Computed values

hexagonal CeCuSi [P63/mmc] / DFT-r2SCAN / bare Drude plasma energy 1.87 eV / smallest principal Drude plasma energy ħω_p 0.94 eV / lowest plasmon energy 13.86 eV / solar-weighted absorptance of an optically thick sample 50 % / daylight transmission at 10 nm thickness 33 % / hyperbolic bandwidth 0.00 eV
orthorhombic Ca5YZn6 [Cmmm] / DFT-r2SCAN / bare Drude plasma energy 4.68 eV / smallest principal Drude plasma energy ħω_p 4.35 eV / lowest plasmon energy 11.76 eV / −ε1/ε2 at 633 nm 0.28 / solar-weighted absorptance of an optically thick sample 34 % / daylight transmission at 10 nm thickness 37 %